Compound	System	Method	Remark	Transition-state level, with the zero of energy at the separated reactants [eV]	Transition-state energy relative to the adsorbed state [eV]	ETS(inhibited) − ETS(uninhibited), each at its best site [eV]	Final-state energy with products adsorbed, relative to reactants at infinite separation [eV]	Reaction energy including product desorption, relative to the separated reactants [eV]
amorphous HfO₂ with 6.7×10¹⁴ OH/cm²	reaction O-H* + Hf(NMe2)4 → O-Hf(NMe2)3* + HNMe2 (Hf(NMe2)4 = tetrakis(dimethylamido)hafnium) at a full inhibitor layer of FC6H4NH2 (bound by FC6H4NH2 + OH* → C6H5NF* + H2O; 3.3 per nm²), less one molecule per cell,, slab cell with a surface area of 1.19 nm²	optB88-vdW//r2SCAN+rVV10	not checked against measurements; one patch of a glass that a learned potential made	-0.70	0.72	1.32	-1.69	-1.43